Calculated properties

crystal & case & functional & remark & result \\
\hline
a-SiO2 with an OH site density of 4.1 sites/nm² & reaction O-H* + MoCl5 → O-MoCl4* + HCl at a full inhibitor layer of 1,3-dimethylimidazol-2-ylidene (bound by IMe + H* → C5H9N2*; 0.7 per nm²), surface cell area 1.45 nm² & rev-vdW-DF2//r2SCAN+rVV10 & not checked against measurements; one patch of a glass that a learned potential made; the slab has a lower form & ETS relative to the separated reactants -0.12 eV; reaction barrier from the adsorbed state 1.76 eV; ΔETS, inhibited minus uninhibited surface, each at its best site 0.19 eV; reaction energy to the adsorbed products, relative to the separated reactants -0.32 eV; reaction energy between isolated reactants and isolated products -0.38 eV \\
amorphous HfO2 with 6.7 OH per nm² & reaction O-H* + Hf(MeCp)2Me2 → O-Hf(MeCp)2Me* + CH4 (Hf(MeCp)2Me2 = dimethylbis(methylcyclopentadienyl)hafnium) at a full inhibitor layer of (dimethylamino)trimethylsilane (bound by SiMe3(NMe2) + H* → SiC3H9* + C2H7N; 2.5 per nm²), 1.19 nm² cell & optB88-vdW//r2SCAN+rVV10 & not checked against measurements; a surface atom is drawn up, over an unknown barrier; an unconfirmed saddle; one patch of a glass that a learned potential made & ETS relative to the separated reactants 1.23 eV; reaction barrier from the adsorbed state 2.25 eV; ΔETS, inhibited minus uninhibited surface, each at its best site 1.82 eV \\